Within r2SCAN+rVV10, Ga-doped, O-deficient anatase TiO$_{2}$ (4 Ga_Ti + 2 V_O in 8 f.u.) (lowest-energy config. found, stress σ = 0, s.g. P1) (remark: not checked against measurements; the anatase cell is probably only metastable; the anatase cell is partly reconstructed) is found to have an average bond length at the Ti sites of 1.922 Å, a length of the shortest bond to any titanium atom of 1.708 Å, a Ti effective coordination number of 5.1, a largest titanium shift from the ideal position of 1.18 Å, an average bond length at the Ga sites of 1.883 Å and a length of the shortest bond to any gallium atom of 1.796 Å.
Within r2SCAN+rVV10, a rutile (100) TiO$_{2}$/ZrO$_{2}$ SL (2 and 1 cation planes in turn, stress-free, space group Pnn2) (remark: not checked against measurements; the rutile cell can't hold a distortion that may lower it) is found to have an average bond length at the Ti sites of 1.947 Å, a length of the shortest bond to any titanium atom of 1.861 Å, a Ti effective coordination number of 5.4, a largest titanium shift from the ideal position of 0.18 Å, an average bond length at the Zr sites of 2.079 Å and a length of the shortest bond to any zirconium atom of 2.059 Å.
the α-PbO$_{2}$-type polymorph of TiO$_{2}$ with 4 substitutional Hf (Ti site) per 8 TiO$_{2}$ units (one quasirandom arrangement, vanishing stress tensor, sp. gr. P1) was studied in r2SCAN+rVV10 (remark: not checked against measurements; the α-PbO2-type cell's phonons weren't tested), where its average bond length at the Ti sites equals 1.951 Å, its Ti effective coordination number equals 5.5, its average bond length at the Hf sites equals 2.069 Å and its Hf effective coordination number equals 5.8.
Within r2SCAN+rVV10, a rutile cell of 8 TiO$_{2}$ formula units with substitution of 2 Ga for Ti and 2 Cl for O (most stable ordering identified (Cm), optimized at zero stress) (remark: not checked against measurements) is found to have an average bond length at the Ti sites of 1.918 Å, a length of the shortest bond to any titanium atom of 1.756 Å, a Ti effective coordination number of 4.8, a largest titanium shift from the ideal position of 0.54 Å, an average bond length at the Ga sites of 1.971 Å and a length of the shortest bond to any gallium atom of 1.879 Å.
rutile TiO2 with 1 Al for Ti and 1 Cl for O in 16 formula units (lowest arrangement found, stress-free, space group Cm) was studied in r2SCAN+rVV10 (remark: not checked against measurements; the rutile cell can't hold a distortion that may lower it), where its average bond length at the Ti sites equals 1.945 Å, its length of the shortest bond to any titanium atom equals 1.773 Å, its Ti effective coordination number equals 5.6, its largest titanium shift from the ideal position equals 0.43 Å, its average bond length at the Al sites equals 1.901 Å and its length of the shortest bond to any aluminum atom equals 1.854 Å.
Within r2SCAN+rVV10, rutile TiO$_{2}$ with 4 Ti replaced by Ta, plus 1 Ti vacancy, per 16 formula units (lowest-energy config. found, stress σ = 0, s.g. F$_{222}$) (remark: not checked against measurements; the rutile cell can't hold a distortion that may lower it) is found to have an average bond length at the Ti sites of 1.950 Å, a length of the shortest bond to any titanium atom of 1.809 Å, a Ti effective coordination number of 5.8, a largest titanium shift from the ideal position of 0.11 Å, an average bond length at the Ta sites of 1.970 Å and a length of the shortest bond to any tantalum atom of 1.864 Å.
Within r2SCAN+rVV10, lanthanum- and fluorine-doped TiO$_{2}$ of the α-PbO$_{2}$ type (1 La in place of titanium and 1 F in place of oxygen in 8 formula units) (lowest-energy config. found, stress σ = 0, s.g. P1) (remark: not checked against measurements; the α-PbO2-type cell is partly reconstructed; the α-PbO2-type cell's phonons weren't tested) is found to have an average bond length at the Ti sites of 1.946 Å, a Ti effective coordination number of 5.5, an average bond length at the La sites of 2.439 Å and a La effective coordination number of 7.4.
α-PbO$_{2}$-type TiO$_{2}$ with 1 Mg substituted for Ti and 1 O vacancy per 8 formula units (lowest-energy config. found, stress σ = 0, s.g. P1) was studied in r2SCAN+rVV10 (remark: not checked against measurements; the α-PbO2-type cell's phonons weren't tested), where its average bond length at the Ti sites equals 1.920 Å, its Ti effective coordination number equals 5.2, its average bond length at the Mg sites equals 1.997 Å and its Mg effective coordination number equals 4.8.
anatase TiO2 with 2 Y for Ti and 2 F for O in 8 formula units (lowest arrangement found, stress-free, space group P-1) was studied in r2SCAN+rVV10 (remark: not checked against measurements; the anatase cell is partly reconstructed), where its average bond length at the Ti sites equals 1.903 Å, its Ti effective coordination number equals 5.3, its average bond length at the Y sites equals 2.313 Å and its Y effective coordination number equals 6.7.
a rutile (001) TiO$_{2}$/ZrO$_{2}$ SL (3 and 1 cation planes in turn, stress-free, space group Imma) was studied in r2SCAN+rVV10 (remark: not checked against measurements), where its average bond length at the Ti sites equals 1.946 Å, its length of the shortest bond to any titanium atom equals 1.833 Å, its Ti effective coordination number equals 5.6, its largest titanium shift from the ideal position equals 0.22 Å, its average bond length at the Zr sites equals 2.082 Å and its length of the shortest bond to any zirconium atom equals 2.076 Å.
TiO$_{2}$:Hf (rutile, 1 Hf_Ti in 8 f.u.) ((001) epitaxial film at a biaxial misfit strain of -2%, C2/m phase) was studied in r2SCAN+rVV10 (remark: not checked against measurements), where its average bond length at the Ti sites equals 1.945 Å, its length of the shortest bond to any titanium atom equals 1.889 Å, its Ti effective coordination number equals 5.9, its largest titanium shift from the ideal position equals 0.09 Å, its average bond length at the Hf sites equals 2.043 Å and its length of the shortest bond to any hafnium atom equals 2.013 Å.
Within r2SCAN+rVV10, anatase TiO2 with 5 Ge for Ti in 8 formula units (one quasi-random cell, stress-free, space group P2) (remark: not checked against measurements) is found to have an average bond length at the Ti sites of 1.938 Å, a length of the shortest bond to any titanium atom of 1.913 Å, a Ti effective coordination number of 6, a largest titanium shift from the ideal position of 0.03 Å, an average bond length at the Ge sites of 1.892 Å and a length of the shortest bond to any germanium atom of 1.872 Å.
rutile TiO$_{2}$ with 2 Al_Ti and 2 Li_i per 8-f.u. cell (lowest-energy config. found, stress σ = 0, s.g. C2) was studied in r2SCAN+rVV10 (remark: not checked against measurements), where its average bond length at the Ti sites equals 1.930 Å, its length of the shortest bond to any titanium atom equals 1.826 Å, its Ti effective coordination number equals 5.2, its largest titanium shift from the ideal position equals 0.28 Å, its average bond length at the Al sites equals 1.892 Å and its length of the shortest bond to any aluminum atom equals 1.840 Å.
TiO$_{2}$ (anatase, 12 f.u.) with 1 of the Ti sites occupied by Mg and 1 of the O sites vacant (lowest-energy config. found, stress σ = 0, s.g. P1) was studied in r2SCAN+rVV10 (remark: not checked against measurements), where its average bond length at the Ti sites equals 1.926 Å, its length of the shortest bond to any titanium atom equals 1.783 Å, its Ti effective coordination number equals 5.6, its largest titanium shift from the ideal position equals 0.34 Å, its average bond length at the Mg sites equals 1.987 Å and its length of the shortest bond to any magnesium atom equals 1.939 Å.
Within r2SCAN+rVV10, brookite TiO2 with 1 Al for Ti and 1 Sb for Ti in 16 formula units (lowest-energy config. found, stress σ = 0, s.g. P1) (remark: not checked against measurements; the brookite cell's phonons weren't tested) is found to have an average bond length at the Ti sites of 1.943 Å, a Ti effective coordination number of 5.8, an average bond length at the Sb sites of 1.974 Å, a Sb effective coordination number of 6, an average bond length at the Al sites of 1.914 Å and an Al effective coordination number of 6.
Within r2SCAN+rVV10, TiO$_{2}$ in the rutile structure with Ti partially replaced by In and Ta (2 and 2, respectively, in 8 formula units) (lowest arrangement found, stress-free, space group Ima2) (remark: not checked against measurements) is found to have an average bond length at the Ti sites of 1.949 Å, a length of the shortest bond to any titanium atom of 1.870 Å, a Ti effective coordination number of 5.6, a largest titanium shift from the ideal position of 0.18 Å, an average bond length at the Ta sites of 1.981 Å and a length of the shortest bond to any tantalum atom of 1.927 Å.